Calculations on C10H8N2O7P2Sn3 (P-1, triclinic) with r2SCAN+rVV10 yield an avg. Bader charge (N) of -1.34 e, an avg. Bader charge (H) of 0.08 e, an avg. Bader charge (Sn) of 1.43 e, an avg. Bader charge (C) of 0.08 e, an avg. Bader charge (P) of 3.70 e and an avg. Bader charge (O) of -1.50 e.
With DFT-r2SCAN, we obtain for Mn3Ga (I4/mmm) an avg. Bader charge (Mn) of 0.20 e and an avg. Bader charge (Ga) of -0.61 e.
With DFT-r2SCAN, we obtain for MoAg3O3F3 (R3, rhombohedral) an avg. Bader charge (Ag) of 0.79 e, an avg. Bader charge (Mo) of 2.83 e, an avg. Bader charge (O) of -0.99 e and an avg. Bader charge (F) of -0.75 e.
Calculations on potassium neodymium niobium oxide (KNd2NbO6) (C2/m, monoclinic) with DFT-r2SCAN yield an avg. Bader charge (K) of 0.84 e, an avg. Bader charge (Nd) of 2.22 e, an avg. Bader charge (Nb) of 2.72 e and an avg. Bader charge (O) of -1.33 e.
With r2SCAN+U, we obtain for barium iron oxide (BaFeO3) (Cmcm, orthorhombic) an avg. Bader charge (Ba) of 1.65 e, an avg. Bader charge (Fe) of 1.74 e and an avg. Bader charge (O) of -1.13 e.
Calculations on VCs2Br4F2 (C2/m, monoclinic) with r2SCAN+U+rVV10 yield an avg. Bader charge (Cs) of 0.87 e, an avg. Bader charge (V) of 2.04 e, an avg. Bader charge (Br) of -0.61 e and an avg. Bader charge (F) of -0.66 e.
With DFT-r2SCAN, we obtain for strontium magnesium rhodium arsenide (Sr2MgRh3As4) (P-4m2, tetragonal) an avg. Bader charge (Sr) of 1.40 e, an avg. Bader charge (Mg) of 1.60 e, an avg. Bader charge (Rh) of -0.54 e and an avg. Bader charge (As) of -0.69 e.
Calculations on barium rhodium phosphide (BaRh5P3) (Cmcm, orthorhombic) with DFT-r2SCAN yield an avg. Bader charge (Ba) of 1.31 e, an avg. Bader charge (Rh) of -0.14 e and an avg. Bader charge (P) of -0.21 e.
Calculations on Mg2In12Sn5 (C2/m) with DFT-r2SCAN yield an avg. Bader charge (Mg) of 1.45 e, an avg. Bader charge (In) of -0.17 e and an avg. Bader charge (Sn) of -0.17 e.
With r2SCAN+rVV10, we obtain for β-NaOH·4H2O an avg. Bader charge (Na) of 0.89 e, an avg. Bader charge (O) of -1.28 e and an avg. Bader charge (H) of 0.61 e.
With DFT-r2SCAN, we obtain for ScPd6Pb intermetallic (P4/mmm, tetragonal) an avg. Bader charge (Sc) of 1.68 e, an avg. Bader charge (Pd) of -0.39 e and an avg. Bader charge (Pb) of 0.66 e.
Calculations on Na3Cu2O4 (P21/c) with DFT-r2SCAN yield an avg. Bader charge (Na) of 0.87 e, an avg. Bader charge (Cu) of 1.09 e and an avg. Bader charge (O) of -1.20 e.
With DFT-r2SCAN, we obtain for strontium scandium rhodium antimonide (Sr2ScRh4Sb3) (P-4m2, tetragonal) an avg. Bader charge (Sr) of 1.38 e, an avg. Bader charge (Sc) of 1.49 e, an avg. Bader charge (Rh) of -0.94 e and an avg. Bader charge (Sb) of -0.17 e.
Calculations on platinum gold antimonide (PtAuSb) (C2/m, monoclinic) with DFT-r2SCAN yield an avg. Bader charge (Pt) of -0.58 e, an avg. Bader charge (Au) of -0.22 e and an avg. Bader charge (Sb) of 0.81 e.
With r2SCAN+U, we obtain for thallium copper indium fluoride (TlCuInF6) (Imma, orthorhombic) an avg. Bader charge (Tl) of 0.91 e, an avg. Bader charge (Cu) of 1.48 e, an avg. Bader charge (In) of 2.20 e and an avg. Bader charge (F) of -0.76 e.
With DFT-r2SCAN, we obtain for YPt2Al intermetallic (P63/mmc, hexagonal) an avg. Bader charge (Y) of 1.82 e, an avg. Bader charge (Pt) of -1.86 e and an avg. Bader charge (Al) of 1.89 e.
Calculations on C7H10N2O2 (P-1, triclinic) with r2SCAN+rVV10 yield an avg. Bader charge (C) of 0.56 e, an avg. Bader charge (H) of 0.12 e, an avg. Bader charge (O) of -1.25 e and an avg. Bader charge (N) of -1.33 e.
Calculations on La4Sn2Bi intermetallic (I-42d, tetragonal) with DFT-r2SCAN yield an avg. Bader charge (La) of 1.34 e, an avg. Bader charge (Sn) of -1.86 e and an avg. Bader charge (Bi) of -1.65 e.
With DFT-r2SCAN, we obtain for Sr12Pd6In intermetallic (Im-3, cubic) an avg. Bader charge (Sr) of 1.14 e, an avg. Bader charge (Pd) of -1.69 e and an avg. Bader charge (In) of -2.50 e.
Calculations on lanthanum gold aluminum germanide (LaAuAl4Ge2) (R-3m, rhombohedral) with DFT-r2SCAN yield an avg. Bader charge (La) of 1.48 e, an avg. Bader charge (Au) of -4.04 e, an avg. Bader charge (Al) of 1.81 e and an avg. Bader charge (Ge) of -2.34 e.
With DFT-r2SCAN, we obtain for cerium nickel boride (Ce3Ni13B2) (P6/mmm, hexagonal) an avg. Bader charge (Ce) of 1.45 e, an avg. Bader charge (Ni) of -0.28 e and an avg. Bader charge (B) of -0.34 e.
Calculations on Cs2Mo2O5(HAsO4)2·H2O (P-1, triclinic) with DFT-r2SCAN yield an avg. Bader charge (Cs) of 0.93 e, an avg. Bader charge (Mo) of 2.79 e, an avg. Bader charge (H) of 0.63 e, an avg. Bader charge (As) of 2.84 e and an avg. Bader charge (O) of -1.12 e.
With DFT-r2SCAN, we obtain for D022 TaPd3 (I4/mmm) an avg. Bader charge (Ta) of 1.59 e and an avg. Bader charge (Pd) of -0.53 e.
Calculations on calcium nickel phosphide (Ca2Ni3P4) (P-4m2, tetragonal) with DFT-r2SCAN yield an avg. Bader charge (Ca) of 1.38 e, an avg. Bader charge (Ni) of 0.00 e and an avg. Bader charge (P) of -0.69 e.
With DFT-r2SCAN, we obtain for Ca2CuGa3 intermetallic (Pmm2, orthorhombic) an avg. Bader charge (Ca) of 1.37 e, an avg. Bader charge (Cu) of -0.67 e and an avg. Bader charge (Ga) of -0.69 e.
Calculations on Mg4In5Bi intermetallic (Pmmm, orthorhombic) with DFT-r2SCAN yield an avg. Bader charge (Mg) of 1.37 e, an avg. Bader charge (In) of -1.05 e and an avg. Bader charge (Bi) of -0.24 e.
Calculations on ScNi2B2C (scandium nickel borocarbide) (I4/mmm, tetragonal) with DFT-r2SCAN yield an avg. Bader charge (Sc) of 1.76 e, an avg. Bader charge (Ni) of -0.13 e, an avg. Bader charge (B) of 0.53 e and an avg. Bader charge (C) of -2.57 e.
With DFT-r2SCAN, we obtain for yttrium nickel copper phosphide (Y2Ni4CuP3) (P-4m2, tetragonal) an avg. Bader charge (Y) of 1.76 e, an avg. Bader charge (Ni) of -0.19 e, an avg. Bader charge (Cu) of -0.13 e and an avg. Bader charge (P) of -0.88 e.
With DFT-r2SCAN, we obtain for tantalum indium tin carbide (Ta4InSnC2) (P-6m2, hexagonal) an avg. Bader charge (Ta) of 1.31 e, an avg. Bader charge (In) of -0.52 e, an avg. Bader charge (Sn) of -0.66 e and an avg. Bader charge (C) of -2.03 e.
Calculations on WRh4Pt4 (I4/mmm) with DFT-r2SCAN yield an avg. Bader charge (W) of 1.42 e, an avg. Bader charge (Rh) of 0.03 e and an avg. Bader charge (Pt) of -0.38 e.
Calculations on barium silver tin antimonide (BaAg2SnSb2) (P-3m1, trigonal) with r2SCAN+rVV10 yield an avg. Bader charge (Ba) of 1.30 e, an avg. Bader charge (Ag) of -0.18 e, an avg. Bader charge (Sn) of 0.44 e and an avg. Bader charge (Sb) of -0.69 e.
With r2SCAN+U, we obtain for Mg14CoMnO16 (P4/mmm) an avg. Bader charge (Mg) of 1.74 e, an avg. Bader charge (Co) of 1.32 e, an avg. Bader charge (Mn) of 1.46 e and an avg. Bader charge (O) of -1.70 e.